Computed values

Crystal, Method, Remark, log10 of the upper-bound first-order rate constant (s⁻¹) in the high-pressure limit at 200 °C, log10 of the upper-bound first-order rate constant (s⁻¹) in the high-pressure limit at 300 °C, log10 of the upper-bound first-order rate constant (s⁻¹) in the high-pressure limit at 400 °C
gas-phase reaction TeMeEt → TeMe + Et, a collision-limit estimate on ωB97M-V//PBE0-D3(BJ), not checked against measurements; spin-orbit coupling is treated only roughly, -4.2, -0.2, 2.6
gas-phase reaction In(OMe)3 → In(OMe)2 + OMe, a collision-limit estimate on CCSD(T)//PBE0-D3(BJ), not checked against measurements, -12.9, -7.4, -3.5
gas-phase reaction MoF5(NHtBu) → MoF5 + NHtBu, a collision-limit estimate on ωB97M(2)//PBE0-D3(BJ), not checked against measurements, -4.1, 0.2, 3.3
gas-phase reaction Nb(NtBu)(NH2)3 → Nb(NtBu)(NH2)2 + NH2, a collision-limit estimate on r2SCAN-D4//PBE0-D3(BJ), not checked against measurements, -23.0, -15.8, -10.7